Simulation summary

Within PBEsol on rescaled r2SCAN geometries, the C_i-N_i defect pair in Rh in Fm3̄m, no. 225 (108-site supercell, 4.05 Å apart, sharing 1 host neighbour, C beside 6 Rh, N beside 6 Rh) (remark: not checked against measurements) is found to have a binding energy (positive for attraction) of -0.296 eV.

Substitutional Ga on the Si site paired with substitutional O on the C site in 4H-SiC in P6₃mc, no. 186 (4H polytype, charge 0, spin 1/2, on the hexagonal site of Si and the quasi-cubic site of C, about C1 symmetry, nucleus: Si with 4 C at 1.84 to 1.89 Å, 3.15 Å from the atom with the most spin) was studied in DFT-HSE06 (remark: the isotropic part lacks core polarization), where its ²⁹Si HFC Axx (principal value of smallest magnitude) equals -77.5 MHz, its middle principal silicon-29 HFC value by magnitude equals -77.8 MHz and its ²⁹Si HF tensor principal value Aii (largest in magnitude) equals -82.5 MHz.

Substitutional Pt on the Ti site in rutile TiO₂ (net spin 1 μB at charge +1 and 0 μB at charge 0) was studied in DD-r2SCAN (remark: depends on the cell's size; such values missed their lab check), where its emission linewidth at 0 K for electron capture by the +1 charge state equals 0.49 eV.

Within HSE06 on r2SCAN geometries, an O atom (bonded to 4 Zn; 3.27 Å from the defect) at interstitial H (charge -1; as H on metal; nearest metals Zn at 1.7 Å, Zn at 1.8 Å, Zn at 2.2 Å, Zn at 2.7 Å and Zn at 2.7 Å) in a-InZnO (In:Zn = 1:5) (remark: such values missed their lab check; a learned potential made the glass; usually not the lowest form at this charge) is found to have a ¹⁷O quadrupolar coupling constant C_Q of 2.67 MHz.

Within r2SCAN molecular dynamics, the recoil ejection of AlCl2 from the surface of initially bare Al(100), then modified (added Cl: 18.9 per nm²) (kick along the outward normal to the group AlCl2 as a whole, which has 2 Al-Cl bonds to the surface and whose Al lies 1.30 Å below the highest atom, 1.27 nm² cell at 0 K, one trajectory after a recoil of 2.353 eV, the departing fragment being the kicked atoms with any ligands that hung on them, less any that have broken away) (remark: may be off, as the trajectory didn't conserve energy well) is found to have a Δz(t = 27.34 fs) of the outgoing fragment of 0.56 Å, a Δz(t = 58.51 fs) of the outgoing fragment of 1.04 Å, a Δz(t = 105.25 fs) of the outgoing fragment of 1.52 Å, a Δz(t = 362.38 fs) of the outgoing fragment of 2.01 Å, a Δz(t = 557.17 fs) of the outgoing fragment of 2.50 Å and a Δz(t = 716.89 fs) of the outgoing fragment of 3.01 Å.

Within harmonic transition-state theory on r2SCAN+rVV10//rev-vdW-DF2, the dissociation of adsorbed CH₃OH into adsorbed CH₃O and H on Si/Ti-terminated C54 TiSi₂(131) (a < b < c setting) (remark: the same calculation in rev-vdW-DF2 missed its lab check on barriers) is found to have a log10 k_fwd (s⁻¹) at 200 °C of 9.4, a log10 k_fwd (s⁻¹) at 300 °C of 10.1, a log10 k_fwd (s⁻¹) at 400 °C of 10.5, a base-10 logarithm of the per-site reverse rate constant in s⁻¹ at 300 °C and unit coverages of 2.7 and a log10 of the reaction probability per incident gas molecule at 300 °C of 0.0.

A Cl atom (bonded to Cl, and to Zr of the surface; accepting an H bond from O) of intact adsorbed Cl2 on hydroxylated monoclinic ZrO₂(1̄11) surface (4.5 bridging OH/nm²) (coverage 0.75 per nm²) was studied in r2SCAN on r2SCAN+rVV10 geometries (remark: at best metastable, as a reacted form is lower; a bond of the surface opens; less sure, as electrons probably drifted into a level that the hole pulls down), where its Bader charge of Cl with the core hole (hole charge included) equals 0.11 e and its gain in QTAIM electron population of the adsorbate due to the core hole (exaggerates the charge transfer) equals 0.39.

Within rev-vdW-DF2//r2SCAN+rVV10, the reaction PH2C(CH3)3(g) → PHC(CH3)3* + H* (dissociative adsorption) at the two atoms of one dimer (bare As and bare As) on clean GaAs(001)-β2(2×4) (the dimer is a top one, 2.55 nm² cell) (remark: r2SCAN+rVV10 missed its lab check on barriers; the adsorbed state is at another site) is found to have an activation energy from the adsorbed state of 1.58 eV.

Within DFT-r2SCAN, Al-site Si at the coincidence interface of IrAl(110) on O-terminated α-quartz SiO₂(0001) (substituting for Al 0.6 Å from the interface plane, towards the SiO2, one solute atom per 1.27 nm², matched at 10:6 surface cells, rotated by 0°, SiO2 strained by 1.4% and -0.6%) (remark: not checked against measurements; an idealized interface, with no sites tried inside the SiO2; the partner has distorted; the host has moments that may be an artifact) is found to have a segregation energy E_seg (zero: solute substituting in bulk IrAl, negative: bound) of -1.20 eV.

Within DFT-PBEsol, H atom adsorption on the (100) surface of TiN in Fm3̄m, no. 225 (unreconstructed, with the step along [010], on the vicinal (501) surface with terraces 10.5 Å wide, one H per 8.4 Å of step) (remark: the same calculation in r2SCAN+rVV10 missed its lab check) is found to have a step binding energy (most stable step site vs. most stable terrace site, positive if the step is favored) of 1.01 eV, a change in step line energy upon H segregation from the terrace to the step edge of -120 meV/Å, a log10 enrichment factor of the preferred step site over the preferred terrace site from dilute-limit Boltzmann statistics at 25 °C of 17.1, a log10 enrichment factor of the preferred step site over the preferred terrace site from dilute-limit Boltzmann statistics at 200 °C of 10.7 and a log10 enrichment factor of the preferred step site over the preferred terrace site from dilute-limit Boltzmann statistics at 400 °C of 7.6.

an N-vacancy–2F complex near the interface of a Si₃N₄ overlayer on the polar GaN faces (1.4 Å into the GaN from interface 1, the Ga face, (0001), of GaN against Si3N4) was studied in DFT-HSE06 (remark: one site in one model; a metastable level; the defect moves or rebonds away from this site; this method missed its lab check), where its thermodynamic charge transition level ε(0/-1) referenced to the GaN valence band maximum equals 2.77 eV.

The band of the Si-Cl stretch of Cl bonded to Si (mixed with the motion of the slab's own bonds; one mode per cell) at the reacting site before the step Cl* + H* → HCl(g) (at an adatom and the nearest rest atom (Si-Cl and Ge-H)) on otherwise clean Si(111)-2×2 with adatoms (1.5 nm² cell) was studied in DFT-PBEsol, where its ν̃_harm equals 534 1/cm.